First-principles data

According to ωB97X-D3(BJ), the gas-phase ligand-exchange reaction AlH(CH3)2 + GeH4 → AlH2(CH3) + GeH3CH3 has an activation entropy ΔS‡ at 298 K and 1 bar for the singlet pathway from isolated reactants of -158.5 J/(mol K) and a zero-point energy of the singlet transition state relative to the separated reactants of 11.8 kJ mol⁻¹.
At the RPBE//r2SCAN+rVV10 level, the reaction O(g) → O(surface) on Ge(100)-(2×1) whose dimer atoms each bear one H, after 6.3 O per nm² have adsorbed (1.28 nm² surface cell) (remark: r2SCAN+rVV10 missed its lab check on metals; a rebuilt layer, which a real surface needn't reach) shows an integral reaction energy at this coverage, averaged from zero coverage of -5.22 eV.
According to RPBE//rev-vdW-DF2, the reaction Ni(CH2CHCH2)2* → Ni(CH2CHCH2)* + CH2CHCH2* on Al/Ni-terminated NiAl(110) precovered with 6.4 CH3 per nm² (0.94 nm² cell) (remark: the barrier may be far too high, as the path may not begin at the reactant's lowest pose; the layer rearranges into a higher form than its reference, and a lower one may exist) has an Ea,app (from the gas-phase reactant) of 2.73 eV.
According to r2SCAN-D4/SMD//B3LYP-D4, the aqueous Ge–Si oxidation reaction between H2O2 and the GeH2(SiH3)–SiH3 molecular cluster model of SiGe (with 2 extra water molecules treated explicitly, 1 mol L⁻¹ etchant, oxidation via a multistep mechanism) (remark: this method missed its lab check) has a Gibbs free energy of the reactant complex relative to the separated reactants at 25 °C of 26.3 kJ mol⁻¹, a G_rel (intermediate, scissile bond intact, 25 °C, zero at separated reactants) of 105.0 kJ mol⁻¹, a Gibbs energy of the second transition state relative to the separated reactants (Ge-O forms, Ge-Si breaks, O-O breaks and H transfer, 25 °C) of 95.7 kJ/mol and a free energy of the product complex with respect to the isolated reactants at 25 °C of -389.4 kJ mol⁻¹.
At the DFT-r2SCAN level, Y on Mo's site in Mo3Si (Pm-3n) shows a q_Bader(Y) of 1.20 e, an Y magnetic moment of 0 Bohr magnetons, a relaxation volume ΔV_rel of 8.6 Å3, a nearest Y–Mo separation of 2.50 angstrom and a nearest Y–Si separation of 2.80 angstrom.
According to optB86b-vdW on r2SCAN geometries, gallium diffusing by the vacancy mechanism in titanium monosilicide (Pnma) (on the Si site, paired with a V_Si, axes b < c < a) (remark: not checked against measurements; activation energies built on it missed their lab check) has a migration energy along [100] of 2.78 eV, an upper limit on the migration energy for diffusion in all three dimensions of 2.89 eV and a highest transition-state energy among the impurity hops, referenced to the ground-state impurity–vacancy complex of 2.66 eV.
At the RPBE//rev-vdW-DF2 level, CCCHCO* dissociation to CCHCC* + O* at the (100) surface of iridium shows an activation energy from the adsorbed reactant of 1.48 eV.
At the harmonic transition-state theory on RPBE//rev-vdW-DF2 level, the reaction Ru(EtCp)(dmpd)* → Ru(cyclo[C(CH2CH2)CHCHCHCH])(dmpd)* + H* on Ru(10-11) (dmpd: 2,4-dimethylpentadienyl) (remark: an adsorbate's ring lies on the surface, and has nearly left its metal) shows a log10 of the backward rate constant in site⁻¹ s⁻¹ at 300 °C and unit coverages of -17.7.
At the DFT-r2SCAN level, the arsenic vacancy near the interface between HfO2 and Ga-terminated GaAs(001) (site 1.8 Å inside GaAs from interface 1, where the upper (001) face of GaAs, terminated by cations, meets HfO2, with 4 Ga nearest neighbours) (remark: one site in one model; includes a wider rearrangement of the stack; not converged with the cell's size; the same calculation in HSE06 missed its lab check) shows an effective correlation energy U_eff at charge state -1 of 0.65 eV.
At the ωB97M-V/SMD//B3LYP-D4 level, the aqueous cleavage of the Ge-O bond of Ge(GeH3)(OH)2-OGeH3 (a cluster model of germanium's native oxide) by HF with H3O⁺ (explicit solvation by 3 extra waters, 1 molar etchant in preassociated form, associative channel) (remark: this method missed its lab check) shows a free energy of the product complex with respect to the isolated reactants at 25 °C of -2.4 kJ mol⁻¹.
At the DFT-r2SCAN level, the V_Ga-S_N complex in wurtzite gallium nitride (P63mc) (charge -2, Cs symmetry, local vibrational mode: the highest of 4, mainly a stretch of Ga-S, in a phonon gap) shows a vibration angle of the defect's S atom with respect to the c-axis of 58 degrees.
According to DFT-HSE06, the V_N-P_Si complex in beta-silicon nitride (N site with 3 Si ligands, mean bond length 1.74 Å, net spin moment 1 μB when the charge is +1 and 0 μB when it is 0) (remark: one charge is never the lowest (negative U); such values missed their lab check) has an emission FWHM at 0 K for electron capture in charge state +1 of 0.59 eV.
At the DFT-r2SCAN level, HfO2 (polar orthorhombic Pca2₁) doped with Tb on 12.5% of the cation sublattice and charge-balanced by vacancies on 3.12% of O sites (σ = 0, one Hf28Tb4O62 SQS supercell, coherent polarization reversal with polar/spacer layer exchange) (remark: the same calculation in r2SCAN+rVV10 missed its lab check; real films switch at far lower fields) shows a forward-switching intrinsic Ec, from the steepest gradient of the energy–polarization path of 10.1 MV/cm and a backward intrinsic coercive field (maximum-slope estimate from the switching path) of 3.0 MV/cm.
At the DFT-r2SCAN level, K interstitial in a-W2C (largest interstitial voids as initial sites, relaxed, arithmetic mean over sites) (remark: a learned potential made the glass) shows a QTAIM charge of K at the saddle point of the hop with the smallest migration barrier of 0.51 e, a Bader atomic volume of K at the saddle point of the lowest-barrier jump of 12.6 Å3, a μ(K) at the saddle point, lowest-barrier hop of 0 Bohr magnetons and a nearest-neighbor distance of K at the saddle point of the lowest-barrier hop of 2.38 angstrom.
At the r2SCAN on r2SCAN+rVV10 geometries level, an N atom (in a molecule with no bond to the surface; bonded to 3 H; accepting an H bond from O, donating an H bond to O) of intact adsorbed NH3 on trimethylsilylated α-cristobalite SiO2(101) (2.4 OSiMe3/nm², 2.4 OH/nm²) (at a coverage of 0.61/nm²) (remark: one of several forms of this termination) shows a Bader effective charge of nitrogen in the ground state of -1.27 e, a net Bader charge of the core-ionized nitrogen atom, core-hole charge included of -1.30 e and a gain in QTAIM electron population of the adsorbate due to the core hole (exaggerates the charge transfer) of 0.16.
According to DFT-r2SCAN, the Zn_Ga-Si_Ga complex in zinc-blende gallium phosphide (charge state 0) (remark: such values missed their lab check, which had only other elements; one k-point can split like atoms by about 0.3 eV) has an average initial-state Ga 2p core-level shift (CLS, binding-energy scale) from pristine bulk for 2 atoms in the shell 5.1 Å from the defect center, lower in value of the shell's 2 environments of -0.15 eV, a Ga 2p BE(defective) − BE(pristine), initial state only, 2-atom mean for the higher-valued of 2 kinds of site at 5.1 Å from the defect centre of 0.17 eV and a Ga 2p EB(defective) − EB(pristine) in the initial-state picture for an atom 5.8 Å from the defect centre of -0.14 eV.
At the r2SCAN-D4/SMD//B3LYP-D4 level, the aqueous cleavage of the Ge-O bond of Ge(GeH3)3-OH (a cluster model of germanium) by water (associative pathway in pure water, 3 extra explicit H2O) (remark: this method missed its lab check) shows a maximum Gibbs energy rise from the reactants or any minimum to a later transition state at 25 °C of 99.6 kJ mol⁻¹ and a decadic logarithm of the Eyring–Polanyi rate per bond in s⁻¹ at 25 °C in neat water of -4.7.
At the HSE06 on r2SCAN geometries level, an O atom (bonded to 3 Ga; 2.69 Å from the defect) at an O vacancy holding one H (charge +1; as H on metal; the missing O was bonded to 2 Ga and 1 Zn; nearest metals Ga at 1.8 Å, Ga at 2.2 Å, Zn at 2.4 Å, Ga at 2.9 Å and Ga at 3.1 Å) in amorphous gallium-zinc oxide (5:1 Ga:Zn) (remark: such values missed their lab check; a learned potential made the glass) shows a ¹⁷O quadrupole coupling C_Q (eQV_zz/h) of 6.13 MHz.
According to DFT-r2SCAN, the V_Cd-Na_Cd complex in zinc-blende cadmium telluride (F-43m) (charge state -1) (remark: such values missed their lab check, which had only other elements) has a Cd 3d core-electron binding energy shift ΔCEBE referenced to defect-free bulk (initial-state model, mean of 2 atoms at a distance of 5.8 Å from the defect centre) of -0.36 eV, a Cd 3d core-electron binding energy shift ΔCEBE referenced to defect-free bulk (initial-state model, mean of 2 atoms at a distance of 6.2 Å from the defect centre) of -0.37 eV, a Cd 3d EB(defective) − EB(pristine) in the initial-state picture for an atom 6.8 Å from the defect centre of -0.38 eV and a Cd 3d EB(defective) − EB(pristine) in the initial-state picture for an atom 7.4 Å from the defect centre of 0.29 eV.
According to r2SCAN on HSE06 geometries, the F_O-Ca_Hf complex in monoclinic hafnium oxide (P21/c) (charge 0, spin 1/2, on the O site with 3 Hf at a mean 2.08 Å, about C1 symmetry, nucleus: F with 2 Hf at 2.09 to 2.22 Å and 1 Ca at 2.23 Å, part of the defect, 2.94 Å from the atom with the most spin) (remark: this charge is never the stable one; in a test radical the isotropic part was over 25% off the all-electron value) has a Fermi contact hyperfine constant for ¹⁹F of -0.32 MHz and an anisotropic ¹⁹F hyperfine constant b (A∥ = a + 2b) of 3.18 MHz.
According to HSE06 on r2SCAN geometries, an In atom (neighbours O at 2.16, 2.17, 2.18, 2.20, 2.22 and 2.28 Å; nearest metal Ga at 3.24 Å; 5.4 Å from the defect) at an O vacancy holding one H (charge 0; as H on metal; the missing O was bonded to 2 In and 2 Ga; nearest metals Ga at 2.0 Å, Ga at 2.0 Å, In at 2.5 Å, In at 2.5 Å and In at 3.5 Å) in a-InGaZnO (In:Ga:Zn = 2:3:1) (remark: not checked against measurements; a learned potential made the glass; this method's Ga and In couplings were 30 to 70% too small in two measured radicals; the isotropic part lacks core polarization; this form is never the stable one in HSE06) has a Fermi contact term for ¹¹⁵In of 92.0 MHz, a ¹¹⁵In hyperfine interaction along the principal axis of weakest coupling of 88.0 MHz, a second-strongest principal hyperfine coupling to the indium-115 nucleus of 89.0 MHz and a largest-magnitude principal value of the ¹¹⁵In hyperfine tensor of 98.0 MHz.
According to PBE0-D3(BJ)/SMD//B3LYP-D4, the reaction of neutral HF with SiF3-C6H5 in water that breaks the Si-C bond (cluster model of an as-made or post-plasma low-k film) (plus 3 explicit H2O, etchant conc. 1 M, proceeding associatively) (remark: this method missed its lab check) has a maximum Gibbs energy rise from the reactants or any minimum to a later transition state at 25 °C of 109.5 kJ mol⁻¹ and a log10 of the Eyring rate constant per bond (s⁻¹) at 25 °C and 1 M etchant of -6.4.
At the DFT-r2SCAN level, a vacant O site near the boundary between a nitrided SiO2 film and the polar faces of the 4H polytype of SiC (2.1 Å into the amorphous SiO2 from interface 1, the Si face, (0001), of 4H-SiC against nitrided SiO2, total charge 0, reaction: Si-Si + H2O → Si-OH + H-Si) (remark: one path at one site in one model; not checked against measurements) shows a ΔE‡ (forward) of 0.75 eV, a reverse activation energy of 2.64 eV and a reaction energy, ΔE of -1.89 eV.
According to r2SCAN on r2SCAN+rVV10 geometries, the reaction Zn-O + HF → Zn-F + H-O of one molecule with one Zn-O bond in ZnSnO3 (amorphous) (at one representative 2.09 Å Zn–O bond, attacked Zn coordinated by 5 O, leaving O by 2 Sn and 1 Zn at 97° and 122° to that bond) (remark: the same calculation in r2SCAN+rVV10 missed its lab check on reaction energies; a learned potential made the glass; other bonds change too; the search is unsure in glasses with a metal; the molecule falls apart with no barrier; the attacked bond doesn't fully break; includes a lasting rearrangement of the glass) has a reaction energy relative to the gas-phase molecule and the pristine glass (negative = exothermic) of 0.47 eV.
According to DFT-HSE06, the H_i-Ga_Al complex in corundum (alumina) (net magnetization 1 μB (q = -2), 0 μB (q = -3), metastable geometry for q = -2) (remark: it has rearranged away from the named sites; the pair isn't bound at some charges) has a charge-state transition level (-2/-3) referenced to the VBM of 7.19 eV and a charge-state transition level (-2/-3) under the CBM of 0.92 eV.
According to DFT-HSE06, vacant O site near the boundary between non-crystalline La2O3 and non-crystalline SiO2 (depth in a-SiO2 = 0.3 Å, relative to interface 1) (remark: one site in one model; a metastable level; this method missed its lab check) has a trap energy ET − EV for the +2/+1 transition, with respect to the a-La2O3 valence band of 2.77 eV and a trap energy ET − EV for the +1/0 transition, with respect to the a-La2O3 valence band of 2.17 eV.
According to G0W0@ωB97X-D3(BJ)//ωB97X-D3(BJ), gaseous SnH(NH2)3 (name: triamidohydridotin) (remark: not checked against measurements) has a negative of the energy of occupied level 8 relative to vacuum, counted from the highest, degenerate levels grouped of 16.9 eV and a negative of the energy of occupied level 9 relative to vacuum, counted from the highest, degenerate levels grouped of 26.1 eV.
According to DFT-HSE06, an Au_Sn center in tetragonal rutile tin dioxide (charge 0, spin 1/2, about C2h symmetry, nucleus: Sn with 6 O at 2.05 to 2.09 Å, 3.71 Å from the atom with the most spin, mean of 4 alike) has a N↑ − N↓ in the atom's Voronoi cell of 0.001 electrons.
At the rev-vdW-DF2 level, 1L-ZrSe2 on polar 1L-Al2Se3 (α-In2Se3 type) (1×1 ZrSe2 overlayer on the sixfold side of a 1×1 polar layer strained to match it, polarization directed away from the overlayer) (remark: not checked against measurements) shows a ΔEv (ZrSe2 edge minus polar-layer edge) of 0.960 eV, a valence band maximum of ZrSe2 relative to the vacuum level below the polar layer of -3.973 eV, an energy of the ZrSe2 conduction band minimum minus that of the polar layer of -0.375 eV and a conduction band minimum of ZrSe2 relative to the vacuum level below the polar layer of -3.580 eV.
At the HSE06 on r2SCAN geometries level, an H atom (neighbours Ga at 1.58 Å (which has 3 O); nearest O at 2.45 and 2.64 Å) at an O vacancy with one H 2.0 Å away (charge 0; as H on metal; the missing O was bonded to 2 Ga and 1 Zn; the metals nearest to the vacant site are Ga at 1.6 Å, Zn at 2.1 Å, Ga at 2.3 Å, Ga at 3.1 Å and Zn at 3.1 Å) in amorphous In-Ga-Zn oxide (In:Ga:Zn = 1:2:1) (remark: a learned potential made the glass; this form is never the stable one in HSE06) shows a l = 0 component of the spin population in the atom's PAW augmentation sphere of 0.008 electrons.
According to DFT (LDA), vacancy-compensated, anion-doped Pca2₁ ZrO2 with N on 3.12% of anion sites and 1.56% of O sites empty ((111) orientation, +2% equibiaxial strain, Zr32O61N2 simulation cell, homogeneous P reversal via polar/spacer layer role exchange) (remark: not checked against measurements) has a transition-state energy for polarization switching, relative to the initial polar state of 38.2 meV per formula unit, an E_reversed − E_initial (dopants fixed in place) of 29.6 meV per formula unit and a c-axis spontaneous polarization, half the polarization change on switching of 48.0 μC/cm².
According to transition-state theory on r2SCAN+rVV10, one Ne atom in TiSi2O6 (amorphous) (at one cell's bottleneck, in a ring of 3 Ti, 4 Si and 7 O atoms, centred 2.04 Å from the nearest atom of the undisturbed glass, closest contact Ne to O 2.32 Å) (remark: not checked against measurements; a learned potential made the glass; uncertain by an order of magnitude or more; a real film may be far more permeable) has a log₁₀[P/(mol m⁻¹ s⁻¹ Pa⁻¹)] (that cell, dilute gas, 25 °C) of -20.2, a log₁₀[P/(mol m⁻¹ s⁻¹ Pa⁻¹)] (that cell, dilute gas, 200 °C) of -17.8, a log₁₀[P/(mol m⁻¹ s⁻¹ Pa⁻¹)] (that cell, dilute gas, 400 °C) of -16.5 and a log₁₀[P/(mol m⁻¹ s⁻¹ Pa⁻¹)] (that cell, dilute gas, 900 °C) of -15.3.